Calculated properties

Formula & Space group & Case & Method & Remark & Result \\
\hline
Si$_{2}$GeSn & #156 & ε = +1.6% along [11-20], all other strain components zero & GGA-PBEsol & - & electronic DOS in a window of about ±0.2 eV centered on the Fermi energy 0.063 states/eV per atom; strain energy 2.167 meV/atom; uniaxial stress σ (positive in tension) 1.932 GPa \\
Zr$_{2}$Hf$_{2}$C$_{3}$N & #166 & -2.4% isotropic strain within the (0001) plane & GGA-PBEsol & - & electronic DOS in a window of about ±0.2 eV centered on the Fermi energy 0.166 states/eV per atom; strain energy 25.65 meV/atom; mean in-plane normal stress in the tension-positive convention -14.26 GPa \\
CoTaGe$_{2}$Si$_{2}$ & #160 & - & GGA-PBEsol & - & electronic DOS in a window of about ±0.2 eV centered on the Fermi energy 0.370 states/eV per atom \\
Sb$_{2}$PI & #166 & at a pressure of 4.5 GPa & revPBE+D3(BJ) & - & electronic DOS in a window of about ±0.2 eV centered on the Fermi energy 0.534 states/eV per atom; ⟨v$_{F}$⟩ 8.165 10⁵ m/s \\
HfPtSe2Te2 & P2/m & at 1.5 GPa & GGA-PBEsol & doubtful & electronic DOS in a window of about ±0.2 eV centered on the Fermi energy 0.319 states/eV per atom \\
GaTi$_{2}$ & #194 & uniaxial strain ∥ [11-20]: +1% & PW91 & - & electronic DOS in a window of about ±0.2 eV centered on the Fermi energy 1.215 states/eV per atom \\
SnSiGe$_{2}$ & #186 & +0.8% isotropic strain within the (0001) plane & LDA & - & electronic DOS in a window of about ±0.2 eV centered on the Fermi energy 0.044 states/eV per atom \\
Ti$_{2}$NbHf$_{2}$C$_{5}$ & #44 & +1% isotropic strain within the (001) plane & r²SCAN & - & electronic DOS in a window of about ±0.2 eV centered on the Fermi energy 0.197 states/eV per atom; strain energy 4.174 meV/atom; mean in-plane normal stress in the tension-positive convention 5.859 GPa \\
NiCoFe$_{2}$ & #156 & - & AM05 & - & electronic DOS in a window of about ±0.2 eV centered on the Fermi energy 1.799 states/eV per atom; ⟨v$_{F}$⟩ 2.097 10⁵ m/s \\
PtRu3 & R-3m & -1.5% uniaxial strain along [1-100] & GGA-PBEsol & - & electronic DOS in a window of about ±0.2 eV centered on the Fermi energy 0.994 states/eV per atom; ⟨v$_{F}$⟩ 5.179 10⁵ m/s; strain energy 5.289 meV/atom; uniaxial stress σ (positive in tension) -8.187 GPa \\
CrInCN & #123 & - & rSCAN & - & electronic DOS in a window of about ±0.2 eV centered on the Fermi energy 0.378 states/eV per atom; ⟨v$_{F}$⟩ 4.740 10⁵ m/s; spin polarization P close to the Fermi level 40.11 %; largest local magnetic moment (spin contribution) 2.970 Bohr magnetons \\
NiPt$_{3}$GeSi$_{3}$ & #6 & uniaxial strain ∥ [100]: +2% & GGA-PBEsol & - & electronic DOS in a window of about ±0.2 eV centered on the Fermi energy 0.276 states/eV per atom; strain energy 2.806 meV/atom; uniaxial stress σ (positive in tension) 2.994 GPa \\
AgTe2Se & I4/mmm & -1.5% uniaxial strain along [001] & WC & doubtful & electronic DOS in a window of about ±0.2 eV centered on the Fermi energy 0.538 states/eV per atom; strain energy 1.419 meV/atom \\
WSe$_{2}$ & - & two-dimensional crystal, same cell size and shape as PtSe$_{2}$ & GGA-PBE & doubtful & electronic DOS in a window of about ±0.2 eV centered on the Fermi energy 0.490 states/eV per atom \\
Fe7Co & Im-3m & -2.4% biaxial strain in the (001) plane & GGA-PBEsol & - & electronic DOS in a window of about ±0.2 eV centered on the Fermi energy 0.886 states/eV per atom; spin polarization P close to the Fermi level 28.95 %; largest local magnetic moment (spin contribution) 2.310 Bohr magnetons; mean in-plane normal stress in the tension-positive convention -7.361 GPa \\
CrFePt3Ni3 & P-4m2 & - & GGA-PBEsol & - & electronic DOS in a window of about ±0.2 eV centered on the Fermi energy 1.176 states/eV per atom; spin polarization P close to the Fermi level 20.59 %; largest local magnetic moment (spin contribution) 3.055 Bohr magnetons \\